Computed values

- lanthanum ruthenium carbide La2RuC [Immm]: PBEsol lowest optical phonon at the zone centre (negative if imaginary) 45.21 cm⁻¹
- WPd2In intermetallic [P4/mmm]: PET-MAD-S 1.6 (machine-learned potential) lowest optical phonon at the zone centre (negative if imaginary) 89.89 cm⁻¹